DFT results

- GaAs (space group F-43m), ordered alloy with Bi on 1 of 8 As sites, neutral Ga8As7Bi cell of symmetry F-43m, in shear on (111) along [11-2], other stresses relaxed: r²SCAN relative change in shear-plane spacing at 21% shear strain 0.2 %, relative change in shear-plane spacing at 24.5% shear strain 0.1 %, relative change in shear-plane spacing at 28% shear strain 0.0 %, relative change in shear-plane spacing at 31.5% shear strain -0.3 %, relative change in shear-plane spacing at 35% shear strain -0.5 %, relative change in shear-plane spacing at 38.5% shear strain -0.7 %
- indium monoarsenide (space group #216), pure shear stress on the (110) plane in the [1-10] direction: r²SCAN relative change in shear-plane spacing at 1.4% shear strain 0.0 %, relative change in shear-plane spacing at 3.5% shear strain -0.1 %, relative change in shear-plane spacing at 7% shear strain -0.3 %, relative change in shear-plane spacing at 10.5% shear strain -0.6 %, relative change in shear-plane spacing at 14% shear strain -1.2 %, relative change in shear-plane spacing at 17.5% shear strain -1.8 %
- Ru (space group Fm-3m), in shear on (110) along [1-10], other stresses relaxed: r²SCAN relative change in shear-plane spacing at 1.4% shear strain 0.0 %, relative change in shear-plane spacing at 3.5% shear strain 0.0 %, relative change in shear-plane spacing at 7% shear strain 0.0 %, relative change in shear-plane spacing at 10.5% shear strain 0.1 %
- zirconium(IV) oxide (space group #29), polar o-phase (b < c < a setting), (001)[010] shear, remaining stresses relaxed: r²SCAN relative change in shear-plane spacing at 1.4% shear strain 0.0 %, relative change in shear-plane spacing at 3.5% shear strain 0.0 %, relative change in shear-plane spacing at 5.2% shear strain 0.1 %, relative change in shear-plane spacing at 6.1% shear strain 0.1 %, relative change in shear-plane spacing at 7% shear strain 0.1 %, relative change in shear-plane spacing at 8.8% shear strain 0.2 %